DFT results

crystal  space group  method  remark  formation energy [eV atom⁻¹]
ordered GaP₀.₂As₀.₈  R3̄m  DFT-r2SCAN  -  -0.04
ScIrNiGe₂  I4̄m2  DFT-r2SCAN  doubtful: it includes the strain energy of another functional's geometry  -0.61